DFT results

According to LDA, U2Fe3Ge [P63/mmc] has a mean density of states in a window of roughly ±0.4 eV centred on EF of 1.681 states/eV per atom.
At the PET-OMat-S (machine-learned potential) level, rubidium ferrate [Cmcm, #63] shows an average volume per atom of 21.0 Å³/atom.
At the HSE level, SrCaNi4F12 [C2/m, #12] (+2% equibiaxial strain in (001), other strain components zero) shows a mean NN distance of 2.063 Å, a shortest F–neighbor distance in the first coordination shell of 2.008 Å and a first-shell F bond distance (max.) of 2.068 Å.
According to GGA-PBEsol, NpCo2 [R-3m, #166] has a mean density of states in a window of roughly ±0.4 eV centred on EF of 2.068 states/eV per atom and a highest spin magnetic moment among all atomic sites of 2.026 μ_B. In the lab, NpCo2 (cubic Laves phase (MgCu2 type), Fd-3m) shows an ordered moment of 0.5 μB (for Np, neutron diffraction or Mössbauer).